Simulation summary

When the recoil ejection of Cl from the surface of initially bare Mo(100), then modified (added Cl: 20.2 per nm²) (kick along the outward normal to the Cl atom, which has 1 Cl-Mo bond to the surface and lies 2.27 Å below the highest atom, 0.79 nm² cell at 0 K, one trajectory after a recoil of 5.484 eV) is calculated with r²SCAN molecular dynamics, the Cl restoring force (t = 80.87 fs) is 0.86 eV/Å, the Cl restoring force (t = 96.6 fs) is 0.71 eV/Å, the Cl restoring force (t = 113.69 fs) is 0.57 eV/Å, the Cl restoring force (t = 132.02 fs) is 0.40 eV/Å and the Cl restoring force (t = 151.3 fs) is 0.25 eV/Å. We ran r²SCAN molecular dynamics on the recoil ejection of Cl from the surface of amorphous HfO2 with 6.7 OH per nm², then with OH replaced by Cl at 1.7 per nm² (kick along the outward normal to the Cl atom, which has 2 Cl-Hf bonds to the surface and lies 2.32 Å below the highest atom, 1.19 nm² cell at 0 K, one trajectory after a recoil of 6.859 eV) (remark: a learned potential made the glass) and found that its Cl restoring force (t = 71.74 fs) is 0.74 eV/Å.